Computed values

## trimethylsilylated α-cristobalite SiO2(101) (2.4 OSiMe3/nm², 2.4 OH/nm²), O atom (in a molecule with no bond to the surface; bonded to H and C; donating an H bond to O) of intact adsorbed acetic acid, adsorbate coverage of 0.61 per nm²
PBEsol ΔSCF on r²SCAN+rVV10 geometries results
remark: its lab check passed, but had no case like this; one of several forms of this termination; at best metastable, as a reacted form is lower
oxygen 1s ionisation energy referred to the adsorbate-free surface's vacuum level after calibration against a single measured line: 538.53 eV
E_B(O 1s) − E_B(substrate O 1s): 1.31 eV